DFT results

We ran r2SCAN on the (001) surface of neodymium manganese silicide (NdMn2Si2) (I4/mmm) (outermost layer half a layer of Nd, subsurface Si) and found that its vertical relaxation of surface neodymium (negative towards the centre of the slab) is -0.22 Å. When the (011) surface of Li3Ga(BO3)2 (P-1) (ending in Li over LiO2) is calculated with r2SCAN, the vertical relaxation of surface lithium (negative towards the centre of the slab) is -0.13 Å. When a (0001)-oriented hexagonal V5Si3 surface (outermost layer half a layer of V, subsurface V3Si3) is calculated with r2SCAN, the vertical relaxation of surface vanadium (negative towards the centre of the slab) is -0.06 Å. We ran r2SCAN on the (101) surface of InSbS4 (Imma) (ending in half a plane of Sb over 3 S) and found that its vertical relaxation of surface antimony (negative towards the centre of the slab) is -0.11 Å. We ran r2SCAN on the (0001) surface of ecandrewsite (ZnTiO3) (outermost layer Zn, subsurface 3 O) and found that its vertical relaxation of surface zinc (negative towards the centre of the slab) is -0.59 Å. We ran r2SCAN+U on the (001) surface of RbVO(PO4) (P212121) (outermost layer O, subsurface 2 O) and found that its vertical relaxation of surface oxygen (negative towards the centre of the slab) is 0.77 Å. When a (01-12)-oriented alpha-Ga2O3 surface (outermost layer O, subsurface Ga) is calculated with r2SCAN, the vertical relaxation of surface oxygen (negative towards the centre of the slab) is -0.03 Å. When the (001) surface of TiV2C2 (Immm) (ending in half a plane of Ti over C) is calculated with r2SCAN, the vertical relaxation of surface titanium (negative towards the centre of the slab) is -0.17 Å. We ran r2SCAN on a (001)-oriented Cs2TeO4 surface (Pnma) (outermost layer Cs, subsurface 2 O) and found that its vertical relaxation of surface cesium (negative towards the centre of the slab) is -0.13 Å. When a (001)-oriented BiAsS3 surface (Pnma) (outermost layer S, subsurface Bi) is calculated with r2SCAN+rVV10, the vertical relaxation of surface sulfur (negative towards the centre of the slab) is 0.02 Å. We ran r2SCAN+U on the (111) surface of zinc molybdenum oxide (ZnMo2O4) (Fd-3m) (outermost layer half a layer of Mo, subsurface Zn) and found that its vertical relaxation of surface molybdenum (negative towards the centre of the slab) is 0.10 Å. When the (10-1) surface of tantalum vanadium oxide (TaVO5) (P21/c) (outermost layer O, subsurface O, O, V, V, O and TaO3) is calculated with r2SCAN, the vertical relaxation of surface oxygen (negative towards the centre of the slab) is 0.12 Å. When the (100) surface of Hf-Ag compound HfAg (P4/nmm) (outermost layer HfAg, subsurface HfAg) is calculated with r2SCAN, the vertical relaxation of surface hafnium (negative towards the centre of the slab) is -0.14 Å and the vertical relaxation of surface silver (negative towards the centre of the slab) is 0.03 Å. When a (100)-oriented stibnite Sb2S3 surface (outermost layer S, subsurface Sb) is calculated with r2SCAN+rVV10, the vertical relaxation of surface sulfur (negative towards the centre of the slab) is 0.02 Å. We ran r2SCAN+rVV10 on a (101)-oriented C5H6N3NaO7 surface (P21/m) (outermost layer Na, subsurface H2N) and found that its vertical relaxation of surface sodium (negative towards the centre of the slab) is -0.58 Å. When the (001) surface of calcium gallium nitride (Ca5Ga2N4) (Cmce) (outermost layer half a layer of Ca, subsurface CaN) is calculated with r2SCAN, the vertical relaxation of surface calcium (negative towards the centre of the slab) is -0.05 Å. We ran r2SCAN on the (103) surface of Ti-Ag compound Ti2Ag (I4/mmm) (outermost layer Ti2Ag, subsurface Ti2Ag) and found that its vertical relaxation of surface titanium (negative towards the centre of the slab) is -0.05 Å and its vertical relaxation of surface silver (negative towards the centre of the slab) is -0.03 Å. We ran r2SCAN+U on the (10-2) surface of calcium tungsten fluoride (CaWF5) (C2/c) (outermost layer F, subsurface CaWF3) and found that its vertical relaxation of surface fluorine (negative towards the centre of the slab) is -0.21 Å. We ran r2SCAN+U on the (110) surface of strontium vanadium oxide (SrV3O7) (Pnma) (outermost layer O, subsurface V) and found that its vertical relaxation of surface oxygen (negative towards the centre of the slab) is -0.07 Å. When the (011) surface of Ca-Mg-Pt compound CaMg2Pt (Pnma) (outermost layer CaMg, subsurface Pt) is calculated with r2SCAN, the vertical relaxation of surface magnesium (negative towards the centre of the slab) is -0.14 Å and the vertical relaxation of surface calcium (negative towards the centre of the slab) is -0.03 Å. We ran r2SCAN on the (101) surface of Ce-Zn compound CeZn3 (Pnma) (outermost layer Zn, subsurface Ce) and found that its vertical relaxation of surface zinc (negative towards the centre of the slab) is -0.12 Å. We ran r2SCAN+U on the (311) surface of aluminum molybdenum oxide (AlMoO4) (Cmmm) (outermost layer O, subsurface O and AlMo) and found that its vertical relaxation of surface oxygen (negative towards the centre of the slab) is -0.08 Å. When the (221) surface of copper magnesium oxide (CuMgO2) (Cmme) (outermost layer half a layer of O, subsurface half a layer of Cu, half a layer of O and Mg2O2) is calculated with r2SCAN, the vertical relaxation of surface oxygen (negative towards the centre of the slab) is 0.38 Å. When the (10-11) surface of niobium iron germanide (NbFe6Ge6) (P6/mmm) (outermost layer 2 Ge, subsurface 3 Fe) is calculated with r2SCAN, the vertical relaxation of surface germanium (negative towards the centre of the slab) is 0.02 Å. When the (100) surface of copper indium tin selenide (CuInSnSe4) (I-4) (outermost layer Se, subsurface half a layer of Se and CuInSn) is calculated with r2SCAN+rVV10, the vertical relaxation of surface selenium (negative towards the centre of the slab) is -0.04 Å. When a (10-1)-oriented Nb15MoO40F surface (C2) (outermost layer O, subsurface Nb (out of NbO), O, O (out of NbO), Nb (out of NbO), O, O (out of NbO), O, Nb (out of NbO), O, O (out of NbO), O and Nb) is calculated with r2SCAN, the vertical relaxation of surface oxygen (negative towards the centre of the slab) is 0.23 Å. When a (112)-oriented TeSe surface (I4/mmm) (outermost layer TeSe, subsurface TeSe) is calculated with r2SCAN+rVV10, the vertical relaxation of surface tellurium (negative towards the centre of the slab) is 0.17 Å and the vertical relaxation of surface selenium (negative towards the centre of the slab) is -0.13 Å. We ran r2SCAN on the (001) surface of niobium platinum germanide (NbPtGe) (Pnma) (outermost layer Nb, subsurface Ge) and found that its vertical relaxation of surface niobium (negative towards the centre of the slab) is -0.27 Å. We ran r2SCAN on the (10-11) surface of Ca-Mg-Ni compound CaMg2Ni9 (R-3m) (outermost layer half a layer of Ca, subsurface Ni) and found that its vertical relaxation of surface calcium (negative towards the centre of the slab) is 0.04 Å. We ran r2SCAN+U+rVV10 on the (011) surface of NiSb2F12 (P-1) (ending in F over F and F) and found that its vertical relaxation of surface fluorine (negative towards the centre of the slab) is 1.34 Å. We ran r2SCAN on the (0001) surface of titanium arsenide (TiAs) (P63/mmc) (outermost layer half a layer of As, subsurface Ti) and found that its vertical relaxation of surface arsenic (negative towards the centre of the slab) is 0.01 Å. When a (100)-oriented C2H3CuN4S surface (P21/c) (outermost layer H (out of CH), subsurface C (out of CH) and 2 H) is calculated with r2SCAN+rVV10, the vertical relaxation of surface hydrogen (negative towards the centre of the slab) is 0.03 Å.